GeSi35C36 (P3m1) | r²SCAN | mean atomic volume: 10.4 Å^3/atom
ZrUY2N5H (#1) | r²SCAN | ρ_calc: 6.90 g/cm3 | E_hull (compound itself excluded from the hull): 132 meV/atom | cohesive energy Ec: 6.12 eV/atom | DOS at the Fermi level: 0.17 per eV per atom